Computed values

compound & symmetry & system & theory & remark & result \\
\hline
zinc aluminate spinel & - & - & DD-RSH-CAM & - & calculated max. energy gap near E_F 8.079 eV; calculated gap between the highest occupied and lowest unoccupied levels 8.079 eV \\
CsH₄AlO₂F₄ & C2/c & neutral Al interstitial, 24 atoms/cell & HSE06 & - & calculated max. energy gap near E_F 3.454 eV; calculated gap between the highest occupied and lowest unoccupied levels 2.359 eV; total magnetic moment per cell 1 μB \\
barium strontium tantalum oxide Ba₃SrTa₂O₉ & P6₃/m & S-on-O substitution (5-fold site), substituted fraction x = 1/18 & PBEsol & - & calculated max. energy gap near E_F 2.943 eV; calculated gap between the highest occupied and lowest unoccupied levels 2.943 eV \\
scandium indium nitride ScInN₂ & C2/c & neutral N interstitial, 32 atoms/cell & DD-r2SCANH & doubtful & calculated max. energy gap near E_F 1.042 eV \\
RbVP₂S₇ & C2 & - & HISS & - & calculated max. energy gap near E_F 3.182 eV; calculated gap between the highest occupied and lowest unoccupied levels 3.182 eV; max. atomic spin moment m_s 1.865 μB \\
orthorhombic cadmium stannate & - & neutral Ti interstitial, 28 atoms/cell & PBEsol & - & calculated max. energy gap near E_F 0.436 eV; calculated gap between the highest occupied and lowest unoccupied levels 0.000 eV \\
monoclinic indium vanadate & C2/m & Hf-on-In substitution (site 2 of 2), substituted fraction x = 1/4 & DSH & - & calculated max. energy gap near E_F 2.601 eV; total magnetic moment per cell 1 μB; max. atomic spin moment m_s 0.641 μB \\
ZnPo (zinc polonide) & F4̄3m & - & HSE06 & - & calculated max. energy gap near E_F 0.474 eV; calculated gap between the highest occupied and lowest unoccupied levels 0.474 eV \\
PbSe₂ (lead diselenide) & I4/mcm & - & HSE06 & - & calculated max. energy gap near E_F 0.269 eV; calculated gap between the highest occupied and lowest unoccupied levels 0.269 eV \\
silver aluminum tin telluride AgAlSnTe₄ & I4̄ & Hg-on-Al substitution, substituted fraction x = 1/5 & WC & - & calculated max. energy gap near E_F 0.646 eV; calculated gap between the highest occupied and lowest unoccupied levels 0.000 eV \\
magnesium cadmium sulfide Mg₂Cd₃S₅ & R3m & neutral S monovacancy (site 5 of 5), 30 atoms/cell & PBEsol & - & calculated max. energy gap near E_F 1.460 eV; calculated gap between the highest occupied and lowest unoccupied levels 1.460 eV \\
Pb₂Cd₂SSe₃ & P1 & - & r2SCAN+rVV10 & - & calculated max. energy gap near E_F 1.590 eV; calculated gap between the highest occupied and lowest unoccupied levels 1.590 eV \\
SnPtS₃Se & Cm & - & DD-RSH-CAM & - & calculated max. energy gap near E_F 1.363 eV; calculated gap between the highest occupied and lowest unoccupied levels 1.363 eV \\
cubic NaO₃Cl & - & Sr-on-Na substitution, substituted fraction x = 1/8 & HSE06 & - & calculated max. energy gap near E_F 5.785 eV; calculated gap between the highest occupied and lowest unoccupied levels 0.128 eV; total magnetic moment per cell 1 μB; max. atomic spin moment m_s 0.073 μB \\
strontium osmium hydride Sr₂OsH₆ & Fm3̄m & neutral Os monovacancy, 72 atoms/cell & r2SCAN+D3(BJ) & - & calculated max. energy gap near E_F 2.635 eV; calculated gap between the highest occupied and lowest unoccupied levels 0.000 eV \\
AgCuHgSiS₄ & I4̄ & Se-on-S substitution, substituted fraction x = 1/16 & HSE06 & - & calculated max. energy gap near E_F 1.377 eV; calculated gap between the highest occupied and lowest unoccupied levels 1.377 eV \\